DFT results

CH2C(CH2)CH2O* decomposition to tmm* and O* over Ru(10-15), tmm: trimethylenemethane | harmonic transition-state theory on optB88-vdW//rev-vdW-DF2 (remark: the same calculation in rev-vdW-DF2 missed its lab check on barriers) | 200 °C forward rate constant, log10(k/s⁻¹) 5.7 | 300 °C forward rate constant, log10(k/s⁻¹) 7.0 | 400 °C forward rate constant, log10(k/s⁻¹) 7.9 | log10 of the reverse rate coefficient in s⁻¹ per surface site at 300 °C, for unit coverages of the reacting species -3.8
am-InGaZnO4, Ga atom (bonded to 4 O and 1 H; to 4 O without the defect; 1.77 Å from the defect) at an O vacancy holding two H (charge +2; as one H on metal and a hydroxyl; the missing O was bonded to 2 Ga and 1 Zn; nearest metals Ga at 2.0 Å, Zn at 2.1 Å, Ga at 2.5 Å, Ga at 3.1 Å and In at 3.4 Å) | r2SCAN meta-GGA (remark: such values missed their lab check; a learned potential made the glass) | ⁷¹Ga quadrupolar coupling constant C_Q -15.5 MHz | quadrupolar asymmetry parameter η_Q 0.82
amorphous SiO2 with a surface OH density of 4.1 nm⁻², F atom (in a molecule with no bond to the surface; bonded to C; F-C 1.36 Å; one of 2 alike) of intact adsorbed hexafluorobutadiene, coverage = 0.69/nm2 | PBEsol ΔSCF on r2SCAN+rVV10 geometries (remark: its lab check passed, but had no case like this; one small patch, and a learned potential made the glass; the surface is metastable, as it has a lower form) | BE(F 1s) relative to E_vac of the surface prior to adsorption (single-line experimental calibration) 692.97 eV
alpha-germanium, O at an interstitial site (O_i), at the measured lattice, charge 0, C1 but nearly C2 symmetry, local vibrational mode: the 2nd highest of 2 | HSE06 hybrid DFT | vibrational wavenumber in the harmonic approximation using a cell with 64 sites and a single k point 427 cm⁻¹
non-polar orthorhombic (Pbcn) HfO2 with Ce on 6.25% of the cation sites, stress-free, one quasi-random Hf30Ce2O64 cell | r2SCAN meta-GGA (remark: not checked against measurements) | computed E_gap (counting any defect levels) 2.50 eV
a-HfO2 with 6.7 F/nm², top Hf atom (originally bonded to 5 F and 1 O) carrying 3 H (the surface has 3 F fewer), periodic surface cell, 1.19 nm² in area | r2SCAN+rVV10 (remark: one patch of a glass that a learned potential made; the surface is metastable, as it has a lower form) | Bader atomic charge of Hf 2.56 e | net Bader charge of all ligands -1.76 e | outward movement of the Hf atom -0.13 Å | minimum Hf-surface bond length 1.97 Å | number of bonds anchoring the hafnium atom to the surface that remain 2
Cl adatom on clean Ti(0001), adsorbate loading of 0.84 per nm² | rev-vdW-DF2 (remark: the same calculation in r2SCAN+rVV10 missed its lab check; the program warned about an electronic state) | adsorption energy (negative if bound) -5.17 eV | adsorption energy per half Cl2 molecule consumed, free Cl2 as reference -3.76 eV
amorphous Al2O3 with 7.2 OH per nm², acetic acid adsorbed, 1.11 nm² cell | r2SCAN+rVV10 (remark: includes a surface proton's move; one patch of a glass that a learned potential made; the slab has a lower form) | change in surface dipole moment per simulation cell upon adsorption (positive when its positive end faces outward) 0.39 e Å | zero-point energy correction to the adsorption energy 0.02 eV | harmonic-limit adsorption entropy at 250 °C, 1 bar -194 J/(mol K)
initially adsorbate-free β-Ga2O3(010) surface in a rearranged configuration, with O atoms replaced at an areal density of 5.1 nm⁻², each by 2 F, reaction O(surface) + F2(g) → 2 F(surface) + 1/2 O2(g), periodic surface cell, 1.37 nm² in area | HSE06//r2SCAN+rVV10 (remark: not checked against measurements; a rebuilt layer, which a real surface needn't reach) | mean ΔE_rxn from zero up to this coverage -5.12 eV
Nb-Ga compound Nb5Ga13 (Cmmm), DFT-r2SCAN optimised structure, c_0 < a_0 < b_0 | r2SCAN meta-GGA | (ρ₀λ)_a, constant mean free path 26.6 ×10⁻¹⁶ Ω m² | ρλ along the b axis at constant λ 45.6 ×10⁻¹⁶ Ω m² | ρ₀λ product along c (constant mean free path approximation) 21.0 ×10⁻¹⁶ Ω m² | ρ·λ (constant-MFP model, with ρ taken as 3/Tr σ) 28.0 ×10⁻¹⁶ Ω m²
nitrided SiO2 on the (11-20) face of 4H-SiC, C atom (bonded to 4 Si at 1.88 to 1.89 Å; 6.8 Å into the 4H-SiC from the interface) in a stack | PBEsol ΔSCF on HSE06 geometries (remark: atoms' shifts narrowly missed their lab check; one small model of the interface) | ΔBE(C 1s) vs. the 4H-SiC interior mean -0.01 eV | initial-state component of the C 1s BE shift (vs. mean BE inside the 4H-SiC) -0.01 eV | final-state contribution to the C 1s core-level shift relative to the mean line inside the 4H-SiC 0.00 eV
CO adsorbed at the bare (110) facet of InP, non-dissociative adsorption, θ = 0.68 nm⁻² | HSE06-D3//r2SCAN+rVV10 (remark: the same calculation in r2SCAN+rVV10 missed its lab check) | adsorption energy (negative if bound) -0.39 eV
substitutional N at the O site in a-InGaZnO with In:Ga:Zn = 2:3:1, at an O site originally bonded to Ga at 1.86 Å, In at 2.05 Å, Ga at 2.23 Å | HSE06 (relaxed in HSE06) (remark: a learned potential made the glass; not checked against measurements, and a related check on crystals missed; the RPA puts such levels lower in energy; one site in one model; may include the glass's own relaxation) | transition level (1+/1-) below E_c 0.90 eV
perovskite-phase SrTiO3, (111) film at +3% biaxial strain, space group Cc, pseudocubic axes a ≤ b ≤ c | DFT-LDA (remark: not checked against measurements) | a 3.909 Å | b-axis lattice constant 3.909 Å | unit-cell dimension c 3.910 Å | formula-unit volume 59.67 Å³ | average inter-octahedral bond angle at the shared anions 169.6 deg | maximum absolute deviation of the lattice angles α, β, γ from 90° 1.8 deg
amorphous indium-zinc oxide (5:1 In:Zn), O atom (of a hydroxyl; neighbours In at 2.24 Å (which has 6 O), In at 2.27 Å (6 O), In at 2.33 Å (6 O); H at 1.007 Å; 1.01 Å from the defect) at interstitial H (charge +1; as a hydroxyl; nearest metals Zn at 2.2 Å, In at 2.5 Å, In at 2.5 Å, Zn at 2.7 Å and In at 2.8 Å) | HSE06 on r2SCAN geometries (remark: such values missed their lab check; a learned potential made the glass; the sign means little, as η is near 1) | C_Q(¹⁷O) 4.43 MHz | quadrupolar asymmetry parameter η_Q 0.86
MgO (Fm-3m), Sb on Mg's site, charge +3, no free-carrier scattering | HSE06 (partly with r2SCAN force constants) + T-matrix and Boltzmann transport (remark: the same calculation in r2SCAN missed its lab check on dopants that give free carriers; the defect's scattering is probably a little low) | κ_lat(300 K) at a defect concentration of 1×10¹⁷ cm⁻³ 54.8 W/m-K | lattice component of the thermal conductivity at 300 K with 1 × 10¹⁸ defects per cm³ 54.5 W/m-K | κ_lat(300 K) at a defect concentration of 1×10¹⁹ cm⁻³ 51.7 W/m-K | lattice thermal conductivity at 300 K for a defect concentration of 1 × 10²⁰ cm⁻³ 36.9 W/m-K | lattice thermal conductivity κ_L (300 K, 1e21 defects/cm³) 14.9 W/m-K